Computed values

Calculations on interfacial S in the Rh(111)/Si3N4(0001) coincidence interface (beta polymorph of Si3N4) (1 solute per 1.56 nm², 25:3 surface unit cell match, twist angle 30°, Si3N4 strain 2% and 2%) with r2SCAN (remark: this method missed its lab check; an idealized interface, with no sites tried inside the Si3N4; the host has moments that may be an artifact; includes a transfer of charge that parted faces wouldn't have) yield a Rice-Wang change in work of separation per solute atom, solute on the Si3N4 fracture surface (negative if embrittling) of 0.74 eV and a change in interfacial work of separation ΔW_sep per area, solute on the Si3N4 side after fracture of 0.08 J/m².

With ωB97M-V/SMD//B3LYP-D4, we obtain for the first transition state in the aqueous cleavage of the Si-O bond of Si(CH3)(OH)2-OH (a cluster model of a low-k organosilicate) by HF with H3O⁺ (3 further explicit waters, etchant at 1 mol/L, its parts already together, associative path; at this point: Si-F forms and 3 H transfers) a Si-O Wiberg bond order (bond to the leaving group) of 0.70, an IAO charge on the central Si atom of 1.81 e, an IAO charge on the leaving O of -0.88 e and a Wiberg bond order of the Si–F bond being formed of 0.22.

With PBEsol on HSE06 geometries, we obtain for manganese incorporated on the hafnium sublattice (Mn_{Hf}) in baddeleyite-type hafnium(IV) oxide (-1 charge state, S = 2, near-C1 symmetry) a combined contribution of all hafnium atoms to the net spin magnetisation of 0.06 electrons, a combined contribution of all manganese atoms to the net spin magnetisation of 3.68 electrons and a combined contribution of all oxygen atoms to the net spin magnetisation of 0.26 electrons.

Calculations on Au on Se's site in free-standing monolayer 2H-MoSe2 with HSE06 (remark: such sites, shapes and spins missed their lab check) yield an overall spin moment when the charge is -1 of 2 μB, a nearest-neighbour Au–Mo distance in charge state -1 of 2.75 Å and a Bader charge of the Au atom in charge state -1 of -0.31 e.

With HSE06+D3(BJ), we obtain for V_O near the interface of amorphous HfO2 deposited on monolayer MoS2 (a-HfO2 side, 1.1 Å from interface 1, site with 2 Hf nearest neighbors) (remark: one site in one model; the defect moves or rebonds away from this site) a net spin polarization N↑ − N↓ in charge state +2 of 0.00 μB and a shortest Hf-Hf distance across the vacancy in charge state +2 of 3.39 Å.

Calculations on a Ti atom (bonded to 2 O at 1.95 to 2.23 Å and 4 N at 1.97 to 2.19 Å; 3.1 Å from the defect's centre; in the electrode's outer plane) at Al on N's site (2.0 Å into the monoclinic ZrO2(010) from the electrode's outer plane) in a stack of monoclinic ZrO2(010) sandwiched between TiN(001) electrodes with an excess of 5.5 O atoms/nm² with PBEsol ΔSCF on r²SCAN geometries (remark: atoms' shifts narrowly missed their lab check; one small model of the interface; includes a wider rearrangement of the stack; atoms move off their sites) yield a Ti 2p binding energy shift with respect to the same atom without the defect of -0.45 eV, an initial-state term of ΔE_B(Ti 2p) relative to the same atom in the defect-free model of -0.38 eV and a Ti 2p chemical shift due to final-state effects, relative to the same atom in the defect-free system of -0.07 eV.

With r2SCAN, we obtain for polar orthorhombic (Pca21) HfO2 with Ca on 3.12% of the cation sites and compensating vacancies on 1.56% of the O sites ((001) film at +2% biaxial strain, one quasi-random Hf31CaO63 cell, uniform polarization reversal with the polar and spacer layers swapping roles) (remark: the same calculation in r2SCAN+rVV10 missed its lab check; real films switch at far lower fields) an E_c,int from the path's maximum slope, forward direction of 25.9 MV/cm and an intrinsic coercive field from the maximum slope of the switching path, backward of 17.0 MV/cm.

Calculations on the gas-phase reaction GeH3(NMe2) → GeH2(NMe2) + H with r²SCAN-D4//PBE0-D3(BJ) yield a bond dissociation enthalpy, ΔH_298 of 313.7 kJ/mol.